Calculated properties

Calculations on a complex of a Mg dopant on a Hf site and a W dopant on a Hf site in ordered Hf0.5Zr0.5O2 (space group Pc, no. 7) (polar orthorhombic phase, Hf and Zr in alternate (001) planes, charge -1, spin 1/2, about C1 symmetry, nucleus: O with 2 Zr at 2.13 to 2.22 Å, 1 W at 2.15 Å and 1 Mg at 2.16 Å, 2.15 Å from the atom with the most spin) with r2SCAN on HSE06 geometries (remark: in a test radical the isotropic part was over 25% off the all-electron value) yield a ¹⁷O isotropic hyperfine coupling constant of -4.39 MHz and a uniaxial hyperfine constant b of the oxygen-17 nucleus (A∥ = a + 2b) of -4.24 MHz. With HSE06, we obtain for a complex of a Mg dopant on a Zr site and an interstitial H atom in monoclinic ZrO2 (space group P21/c, no. 14) (charge 0, spin 1/2, about C1 symmetry, nucleus: O with 2 Zr at 2.08 to 2.12 Å and 1 O at 2.35 Å, with the most spin) (remark: this charge is never the stable one) a ¹⁷O isotropic hyperfine coupling constant of -44.4 MHz, a uniaxial hyperfine constant b of the oxygen-17 nucleus (A∥ = a + 2b) of -110 MHz, a ¹⁷O quadrupolar coupling constant CQ of -12.7 MHz, a nuclear quadrupole coupling asymmetry η of 0.26, a net unpaired spin inside the atomic Voronoi polyhedron of 0.722 electrons and a local s-channel spin population (PAW-sphere projection) of 0.011 electrons. With DD-PBE0 on HSE06 geometries, we obtain for a complex of a Zr dopant on an Al site and an interstitial H atom in corundum (Al2O3) (charge +1, spin 1/2, about C1 symmetry, nucleus: O with 3 Al at 1.85 to 1.98 Å, 1 Zr at 2.01 Å and 1 H at 2.07 Å, 2.07 Å from the atom with the most spin, mean of 2 alike) (remark: this charge is never the stable one) a ¹⁷O isotropic hyperfine coupling constant of -7.90 MHz, a uniaxial hyperfine constant b of the oxygen-17 nucleus (A∥ = a + 2b) of -7.13 MHz, a ¹⁷O quadrupolar coupling constant CQ of 2.39 MHz and a net unpaired spin inside the atomic Voronoi polyhedron of 0.036 electrons. With DD-PBE0 on HSE06 geometries, we obtain for S on O's site next to Sn on Hf's site in monoclinic HfO2 (space group P21/c) (charge -1, spin 1/2, on the O site with 3 Hf at a mean 2.08 Å, about C1 symmetry, nucleus: O with 2 Hf at 2.01 to 2.09 Å and 1 Sn at 2.04 Å, 2.04 Å from the atom with the most spin) (remark: this charge is never the stable one) a ¹⁷O isotropic hyperfine coupling constant of -42.3 MHz, a uniaxial hyperfine constant b of the oxygen-17 nucleus (A∥ = a + 2b) of -6.37 MHz, a ¹⁷O quadrupolar coupling constant CQ of -2.02 MHz and a net unpaired spin inside the atomic Voronoi polyhedron of 0.041 electrons.